When the etch step F2(g) → F (on a further Si) + F (on the site's neighbour Ge and a further Ge), with the surface's Ge-Ge parted (the first reaction of F2 near the Si-Ge back bond of (*Ge)2(*GeF)SiF) on Si0.5Ge0.5(100)-(2×1):F (one F per dimer atom) (at a site with one Si that starts bonded to F at 1.59, Ge at 2.38, Ge at 2.39 and Ge at 2.46 Å, 1.22 nm² cell) is calculated with HSE06-D3(BJ)//r2SCAN+rVV10 (remark: not checked against measurements; one random arrangement of the alloy), the adsorption energy E_ads before reaction (negative = exothermic) is 0.01 eV and the energy change on forming the product from the separated reactants is -5.06 eV.
When the gas-phase ligand exchange Ti(CH3)Cl3 + Al(C2H5)3 → Ti(C2H5)Cl3 + Al(C2H5)2(CH3) is calculated with PW6B95-D3(BJ)//ωB97X-D3(BJ) (remark: not checked against measurements), the 298 K enthalpy of the transition structure for elementary step 2 of 2 on the singlet PES relative to infinitely separated reactants is -7.5 kJ/mol.
We ran ωB97X-D3(BJ) on gaseous LaH(tBu)2 (name: bis(tert-butyl)hydridolanthanum) and found that its r(La-H) (center to ligand) is 2.185 Å, its r(La-C) (center to ligand) is 2.461 Å, its angle between two La–C bonds is 117 degrees, its smallest C–La–H valence angle is 115 degrees and its largest carbon–lanthanum–hydrogen bond angle is 120 degrees.
We ran HSE06 on interstitial H in the HfSiO4/Si(001) interface region (0.1 Å into the amorphous HfSiO4 from interface 2, the lower (001) face of Si against HfSiO4, bonded to 2 Si at charge +1, bonded to 1 Si at charge -1) (remark: one site in one model) and found that its total spin magnetisation in charge state +1 is 0.00 μB, its distance from the H atom to its nearest bonded neighbor, Si, in the +1 charge state is 1.612 Å and its IAO charge on the hydrogen atom (q = +1) is -0.13 e.
When the reaction AlMe2* → AlMe* + Me* (further dissociation; following AlMe3 → AlMe2* + Me*; the grafted Al is bonded to two O of the surface) on bare (-111) surface of monoclinic HfO2 (in-plane supercell area of 1.31 nm²) is calculated with r2SCAN+rVV10 (remark: not checked against measurements), the Ea is 0.84 eV and the Ea,rev is 0.01 eV.
When a Ga atom (bonded to 4 O; to 5 O without the defect; 2.81 Å from the defect) at interstitial H (charge -1; as a hydroxyl; nearest metals Ga at 2.4 Å, In at 2.7 Å, Ga at 2.8 Å, Ga at 3.1 Å and Ga at 3.2 Å) in amorphous In-Ga-O with In:Ga = 1:2 is calculated with LAK on r2SCAN geometries (remark: such values missed their lab check; a learned potential made the glass; metals trap two of the electrons, and in HSE06 such forms are almost never as stable as charge +1; includes a lasting rearrangement of the glass), the gallium-71 quadrupolar coupling C_Q is 13.7 MHz.
We ran detailed balance with unit sticking on optB88-vdW//rev-vdW-DF2 on SiFI3 on the Si-terminated ZrSi2(021) surface (axes c < a < b) (remark: the same calculation in rev-vdW-DF2 missed its lab check on binding energies; some starts fell apart, so it may be short-lived) and found that its base-10 logarithm of the desorption rate constant in s⁻¹ at 200 °C is 7.8, its base-10 logarithm of the desorption rate constant in s⁻¹ at 300 °C is 9.3 and its base-10 logarithm of the desorption rate constant in s⁻¹ at 400 °C is 10.4.
We ran HISS on the point defect Tc_{Ti} in rutile titanium(IV) oxide (N↑ − N↓ equivalent to 3 μB at q = -2 and 4 μB at q = -3) (remark: a lower electronic state was found; depends on the cell's size; such values missed their lab check) and found that its vertical electron photoionization energy of the defect in charge state -3 is 1.95 eV.